First-principles data

Within r²SCAN+rVV10, the band of the Mo-Cl stretch of Cl bonded to Mo (mixed with the Mo-O stretch of OH bonded to Mo and Si; 2 modes per cell) at the reacting site before the step O-H* + O-MoCl4* → (O)2MoCl3* + HCl (earlier: MoCl5 binds at O-H and loses Cl as HCl) on amorphous SiO₂ slab bearing 4.1 OH per square nanometer of surface (A_cell = 1.5 nm²) (remark: one small patch, and a learned potential made the glass; less sure, as it couples to atoms that were held) is found to have a weight of the assigned motion in the band of 46 %.

Within r²SCAN-D4/SMD//B3LYP-D4, the aqueous reaction of OH⁻ and N(CH₃)₄⁺ with Si(NHSiH₃)(NH₂)₂-NHSiH₃ (a model cluster for Si3N4) that breaks the Si–N bond (3 extra explicit H2O, [preassociated etchant] = 1 M, associative mechanism) (remark: this method missed its lab check; in ωB97M-V/SMD it lies below a neighboring minimum, so is no barrier from that side) is found to have a Gibbs free energy of TS3 (Si-N bond cleavage) relative to the separated reactants at 25 °C of 39.9 kJ mol⁻¹.

Within r²SCAN, an O atom (bonded to 3 In and 1 Zn at 1.96 to 2.18 Å) in amorphous In-Ga-Zn oxide (In:Ga:Zn = 3:1:1) (defect-free, quenched sample 7) (remark: such values missed their lab check; a learned potential made the glass) is found to have a ¹⁷O quadrupolar coupling constant C_Q of 1.44 MHz and an EFG tensor asymmetry of 0.88.

The recoil ejection of Mg from the surface of (100) face of MgO with no adsorbed species (velocity given to the Mg atom at 25° from the outward normal, random unshadowed azimuth, Mg-O bonds to the surface: 5, 0.04 Å beneath the highest atom, 1.41 nm² cell, T = 0 K) was studied in r²SCAN (remark: not checked against measurements), where its energy required to fully detach neutral Mg without re-optimisation of any atomic positions equals 11.17 eV.

Within r²SCAN+rVV10, Hf₀.₅Zr₀.₅O₂:(Y,W) in the polar Pca2₁ phase, on 6.25% and 3.12% of cation sites respectively (no applied stress, one SQS realization with cell contents Zr₁₅Hf₁₄Y₂WO₆₄) is found to have a mean Z* of Y of 4.02 e, a mean Z* of Hf of 5.26 e, a mean Z* of Zr of 5.34 e, a mean Z* of W of 6.66 e and a mean Z* of O of -2.63 e.

Within r²SCAN molecular dynamics, one impact of a neutral 35 eV Ar atom on fluorinated monoclinic HfO2(-111), with 18.3 F per nm² (incident along the normal, aimed at a point 0.1 Å from the highest atom, which is F, on a line that passes 0.08 Å from F 1.8 Å above the top and 0.69 Å from Hf at the top, slab at 0 K, depths below the host's highest atom, negative above it) (remark: the total energy wasn't well conserved; one trajectory, not a mean) is found to have a PE gain (t = 1 fs) of 0.00 eV, a PE gain (t = 6 fs) of 0.15 eV, a PE gain (t = 11 fs) of 2.10 eV, a PE gain (t = 16.6 fs) of 12.18 eV, a PE gain (t = 19.4 fs) of 16.53 eV and a PE gain (t = 42.1 fs) of 10.59 eV.

a zero-bias junction of FE HfO₂(001) (Pca2_1) with Ti-terminated TiB₂(0001) on both sides (MFM stack with abrupt interfaces, single-domain FE of 8 cation layers, AlB₂-type TiB₂ strained to the FE lattice, P counted from nonpolar cubic fluorite) was studied in TASK on r²SCAN+rVV10 geometries (remark: the same calculation in r2SCAN+rVV10 missed its lab check; includes any change in the interface's bonding), where its change in electron barrier height on polarisation reversal (pointing away from the electrode minus towards it) equals 0.61 eV.

Within optB88-vdW//rev-vdW-DF2, Mo(CH2CHCH2)Cp(CO)2 adsorbed on Mo(110) precovered with 11.4 O per nm² (lateral cell area: 1.75 nm²) (remark: the same calculation in rev-vdW-DF2 missed its lab check on clean surfaces; the layer rearranges into a higher form than its reference, and a lower one may exist; the layer has a lower arrangement that the search missed) is found to have an adsorption energy, with more negative values meaning stronger binding of -1.35 eV.